PET-MAD-S 1.6 (machine-learned potential) run on Ba₂LuTaO₆ [Fm3̄m] (remark: doubtful: the cell's symmetry or starting geometry may have kept it from a lower structure; without LO-TO splitting) finished: highest phonon wavenumber at q = 0 (without LO–TO splitting) = 805 1/cm
r2SCAN meta-GGA run on NaLiCdO2 [C2/m] finished: effective mass of electrons = 0.36 m0
HSE06 hybrid DFT run on CaScSe₂ [P4/mmm] (remark: doubtful: it includes the strain energy of another functional's geometry) finished: formation energy = -1.9 eV/atom
HSE06 hybrid DFT run on AuInS₂ [P4̄m2] finished: calculated min. direct gap = 0.309 eV, directional harmonic mean hole mass ⟨1/m_h*⟩⁻¹ = 0.142 m0
r2SCAN+rVV10 run on Ru3Ni2Al5 [P2/m] finished: density of states within about 0.2 eV of the Fermi energy = 0.211 states/eV per atom
HSE06 hybrid DFT run on Ca₂Ga₃Al [Cm] finished: density of states within about 0.2 eV of the Fermi energy = 0.273 states/eV per atom
rVV10 run on Y₄Se₃SCl₄ [Fmm2] (remark: without LO-TO splitting) finished: highest phonon wavenumber at q = 0 (without LO–TO splitting) = 271 1/cm
WC run on CaMgZn₂Bi₂N₆ [P1] (remark: doubtful: it includes the strain energy of another functional's geometry) finished: energy of mixing ΔE_mix (reference states: CaMg₃Bi₂N₆ and CaZn₃Bi₂N₆, both in space group P1) = -3.798 meV per atom
r2SCAN meta-GGA run on TiAu₄Zn₃ [P4/mmm] finished: density of states within about 0.2 eV of the Fermi energy = 0.475 states/eV per atom
RPA@r2SCAN run on V₃Ru [Immm] finished: formation energy = -0.3 eV/atom
r2SCAN meta-GGA run on Hf₂TiZr₆Ag₃ [Cmmm], (001) biaxial strain, ε = +1.5% finished: unit cell dimension a = 4.521 Å, lattice parameter b = 13.58 Å, unit-cell edge length c = 8.275 Å, calculated density = 8.339 g/cm3, average nearest-neighbor distance = 3.039 Å, shortest bond length from Ti to its first coordination sphere = 3.085 Å
r2SCAN meta-GGA run on LaLuY₂O₆ [Pm], uniaxial [100] strain of -0.5% finished: static dielectric constant ε_0 = 20